Calculated properties

With r2SCAN+rVV10, we obtain for spinel Lu$_{2}$MgSe$_{4}$ (evaluated at temperature T = 600 K) a cubic forces at classical thermal displacements percent of harmonic of 28, a four phonon percent of heat carrying phonons scattering of 19 and a tunnelling percent of conductivity of 8.

Calculations on Co$_{6}$Al$_{5}$Si (space group Cmmm) with r²SCAN (remark: without LO-TO splitting) yield a highest zone-center phonon of 437 cm-1.

Calculations on Ag$_{2}$TiSnS$_{4}$ (space group Pmn2$_{1}$) with r²SCAN yield a highest phonon frequency of 453 cm-1, a highest longitudinal phonon frequency at gamma of 451 cm-1, a mean phonon frequency of 168 cm-1, a Debye temperature of the mean phonon frequency of 322 K, a widest phonon gap of 109 cm-1 and a zero point energy of 31.2 meV/atom.

Calculations on AgCd$_{2}$InS$_{4}$ (space group Cm) with r2SCAN+rVV10 yield an energy above hull of 27 meV/atom, a cohesive energy of 3.24 eV/atom and a density of 4.85 g/cm³.